Simulation summary

Calculations on a neutral missing Nb atom (VNb) in Ir9RuNb2 [P4/mmm] (48 atoms per supercell) with PBEsol yield a density of states within about 0.4 eV of the Fermi energy of 0.729 states/eV per atom.
With r²SCAN, we obtain for As substituting for Al in Co2FeAl [Fm-3m] (1 in 8) a density of states within about 0.4 eV of the Fermi energy of 0.241 states/eV per atom, a spin polarization near E_F of 46.32 %, a cell spin magnetic moment of 42 Bohr magnetons and a largest atomic spin magnetic moment of 2.955 Bohr magnetons.
Calculations on substitutional Sn on the In site (SnIn) in InNi2Np2 [P4/mbm] (on 1 of 6 sublattice sites) with PBEsol (remark: not the ground state) yield a density of states within about 0.4 eV of the Fermi energy of 2.707 states/eV per atom, a spin polarization near E_F of 73.94 %, a cell spin magnetic moment of 42.56 Bohr magnetons and a largest atomic spin magnetic moment of 3.158 Bohr magnetons.
With r2SCAN+SOC, we obtain for ordered W2.5Mo2.5Ge3 [P1] a density of states within about 0.4 eV of the Fermi energy of 0.601 states/eV per atom.